{"formula": "alpha-Al2O3", "sg": "R-3c", "case": "Ge on Al's site next to a vacancy of Al, charge +1, spin 3/2, about C3 symmetry, nucleus: Al with 6 O at 1.84 to 1.99 Å, 1.87 Å from the atom with the most spin, mean of 3 alike", "xc": "DD-PBE0 on HSE06 geometries", "remark": "a state with opposed spins is lower; the ground state is unsure; the isotropic part lacks core polarization", "²⁷Al Fermi contact coupling A_iso [MHz]": -6.70, "²⁷Al anisotropic hyperfine constant b (A∥ = a + 2b) [MHz]": 0.44}
{"formula": "2H-aluminium nitride", "case": "arsenic substituting for aluminum (As_{Al}), charge +1, spin 1/2, about Cs symmetry, nucleus: Al with 4 N at 1.87 to 1.89 Å, 1.88 Å from the atom with the most spin, mean of 2 alike", "xc": "HSE06", "remark": "this charge is never the stable one; the isotropic part lacks core polarization", "²⁷Al Fermi contact coupling A_iso [MHz]": -6.26, "²⁷Al anisotropic hyperfine constant b (A∥ = a + 2b) [MHz]": 0.84}